Computed values

ScCo2B2 (space group I4/mmm), compare: mixture | DFT (PBEsol) | volume calculated with the PBEsol functional 9.91 A^3/atom | E_f (PBEsol) -0.683 eV/atom